reaction Ru(acac)3* → Ru(CH3C(O)CC(CH3)O)(acac)2* + H* on Al-terminated RuAl(100) precovered with 22.3 Ru per nm², 1.61 nm² cell, acac: acetylacetonate; harmonic transition-state theory on r2SCAN+rVV10//rev-vdW-DF2 (remark: the same calculation in rev-vdW-DF2 missed its lab check on clean surfaces' barriers; may include the slab's own magnetism; the search may have missed a lower arrangement of the layer; may be too fast, as any rise to the separated fragments isn't counted); log10 of the forward rate constant in s⁻¹ (200 °C) 2.0; log10 of the forward rate constant in s⁻¹ (300 °C) 4.0; log10 of the forward rate constant in s⁻¹ (400 °C) 5.4; log10 of the reaction probability per collision from the gas (300 °C) 0.0
Co in P63/mmc, interstitial He, ferromagnetic, another low site, He next to 4 Co, 1.39 Å from the nearest ideal Co site; RPBE (remark: rough, from a coarse k-mesh); relaxation volume 9.1 Å³